Calculated properties

r²SCAN run on ZrFe₄Al in F-43m, cubic finished: saturation magnetization = 1.07 T, electron spin polarisation at εF = -22 %